(-111)-oriented monoclinic HfO2 after surface hydroxylation (2.3 × 10¹⁴ terminal and 2.3 × 10¹⁴ bridging OH groups/cm²), surface Hf atom (bonded to 6 O, and to O of the adsorbate; 1.5 Å below the adsorbate-free surface's top heavy atom) beside intact adsorbed Hf(MeCp)2Me(OMe), coverage 0.76 per nm² by r2SCAN on r2SCAN+rVV10 geometries => Hf Bader charge (ground state) 2.68 e, Hf Bader charge (core-hole state, incl. hole charge) 2.81 e
gaseous InH(NEt2), name: (diethylamido)hydridoindium by binary-encounter-Bethe (BEB) theory on Hartree-Fock orbitals with an ωB97M-V threshold (remark: not checked against measurements) => 50 eV total electron ionisation (EI) cross-section 16.5 Å², 70 eV total electron ionisation (EI) cross-section 17.5 Å², 100 eV total electron ionisation (EI) cross-section 17.1 Å², 200 eV total electron ionisation (EI) cross-section 13.7 Å², 500 eV total electron ionisation (EI) cross-section 8.18 Å², 1000 eV total electron ionisation (EI) cross-section 5.01 Å²